When Mo3Ta (space group Fm-3m, cubic) is calculated with DFT (r2SCAN), the lattice parameter a is 6.365 Å, the mass density is 12.07 g/cc, the average nearest-neighbor distance ⟨d_NN⟩ is 2.756 Å and the Mo–neighbour distance averaged over the 8 closest atoms is 2.756 Å.
We ran DFT (r2SCAN) on K6OSe2 (space group P-3m1, trigonal) and found that its lattice parameter a is 7.343 Å, its c lattice constant is 5.520 Å, its mass density is 2.632 g/cc, its average nearest-neighbor distance ⟨d_NN⟩ is 2.749 Å and its Se–neighbour distance averaged over the 12 closest atoms is 3.544 Å.
We ran DFT (r2SCAN) on Ru2CuAl2 (space group I4mm) and found that its lattice parameter a is 2.965 Å, its c lattice constant is 14.86 Å, its mass density is 8.126 g/cc, its average nearest-neighbor distance ⟨d_NN⟩ is 2.555 Å and its Ru–neighbour distance averaged over the 8 closest atoms is 2.578 Å.
When GeGaBiSe (space group P3m1, trigonal) is calculated with HSE06+D3, the lattice parameter a is 4.038 Å, the c lattice constant is 8.117 Å, the mass density is 6.235 g/cc, the average nearest-neighbor distance ⟨d_NN⟩ is 2.517 Å and the Ga–neighbour distance averaged over the 4 closest atoms is 2.513 Å.